Computed values

compound & case & method & remark & result \\
\hline
orthorhombic PbZrO3 (100) with a hexagonal MoS2 (0001) overlayer & - & r²SCAN+rVV10 with HSE06 band edges & - & valence offset (film less substrate) -0.20 eV; conduction offset (film less substrate) -2.29 eV \\
GaN/a-La0.8Be0.2O1.4 interface & - & dielectric-dependent PBE0 & a learned potential made the glass & calculated insulator gap 5.236 eV \\
HfSi2 on a Si (001) substrate, with H segregated at the interface & - & r²SCAN & - & interface energy 1.14 J/m² \\
Fddd SrN6(011) on Pnma LaLuO3(001) & - & r²SCAN+rVV10 & - & work of separation 1.25 J/m²; shortest distance across 2.41 Å; interface dipole 1.01 eV \\
ScNi on 4H-SiC(0001) & - & r²SCAN with HSE06 band edges & this method failed its lab check & electron barrier 1.11 eV; hole barrier 2.03 eV \\
VSi-terminated V3Si (001)–Zn (0001) interface & - & r²SCAN+rVV10 & - & work of separation 2.77 J/m²; work of adhesion (at most twice the metal's surface energy) 1.15 J/m²; contact angle 0 degrees; spacing 2.04 Å \\
MgAu on BAs(001) & - & r²SCAN with HSE06 band edges & this method failed its lab check & electron barrier 1.44 eV; hole barrier 0.32 eV \\
Cmcm VB(010) on Ia-3 Gd2O3(110) & - & r²SCAN+rVV10 with HSE06 band edges & this method failed a lab check: a barrier's change between two metals on one substrate; 4f levels left out & electron barrier 1.11 eV; hole barrier 4.29 eV \\
P3221 SiO2(01-11) on R-3c AlF3(10-14) & - & r²SCAN+rVV10 with HSE06 band edges & - & valence offset (film less substrate) 3.12 eV; conduction offset (film less substrate) 0.24 eV \\
Y2In on a diamond (110) substrate & - & r²SCAN with HSE06 band edges & this method failed its lab check & electron barrier 4.24 eV; hole barrier 1.06 eV \\
cubic LaSe (100)/tetragonal Ta2B (211) interface & - & r²SCAN+rVV10 & - & work of separation 2.23 J/m²; shortest distance across 2.57 Å; contact potential -2.24 eV \\
orthorhombic Pd3Te2 (010)/body-centered tetragonal In (101) interface & - & r²SCAN+rVV10 & - & work of separation 1.71 J/m²; shortest distance across 2.60 Å; contact potential 0.80 eV \\
Si in place of Al or Ga at the interface of Al0.25Ga0.75N on GaN(0001) & 2.85×10¹⁴ per cm² & HSE & - & energy relative to the main interface site (in place of Ga, in the interior of GaN) -0.04 eV; energy relative to the main interface site (in place of Ga, in the third atomic layer of GaN) 0.00 eV; energy relative to the main interface site (in place of Al, in the second atomic layer of Al0.25Ga0.75N) 0.01 eV; energy relative to the main interface site (in place of Al, in the interior of Al0.25Ga0.75N) -0.01 eV \\
crystalline TiN deposited on a-HfO2, interfacial oxygen 7 nm⁻² & - & r²SCAN & a learned potential made the glass & work function of the parted electrode 6.423 eV \\
Hf-terminated HfB2 (0001)–Ga (010) interface & - & r²SCAN+rVV10 & - & work of separation 3.44 J/m²; work of adhesion (at most twice the metal's surface energy) 2.64 J/m²; contact angle 0 degrees; spacing 2.19 Å \\
BaO-terminated BaTiO3 (001)–Pb (001) interface & - & r²SCAN+rVV10 & this method failed a lab check: a work of adhesion's change between two substrates & work of separation 0.37 J/m²; work of adhesion (at most twice the metal's surface energy) 0.37 J/m²; contact angle 101 degrees \\